{"compound": "SnZrRb2Te4", "space_group": "C2/c", "method": "r2SCAN+rVV10", "volume [Å³ per atom]": 40.1}